With r2SCAN+rVV10, we obtain for the etch step (*O)3SiH + HF(g) + HF(g) → (*O)2SiHF + *OH + HF(g) (HF breaking the Si-O back bond, with a second HF as the proton's relay) on α-cristobalite SiO2(101) with 4.9 Si-H per nm² (cell area 1.63 nm²) (remark: not checked against measurements) a combined adsorption energy E_ads of both molecules in the pre-reaction complex (negative if favourable) of -0.78 eV, a ΔE_rxn with reactants and products at infinite separation of 0.02 eV, an energy of the separated products relative to the separated reactants for the best site found of -0.46 eV and an energy change on forming the adsorbed products from the separated reactants of -0.34 eV.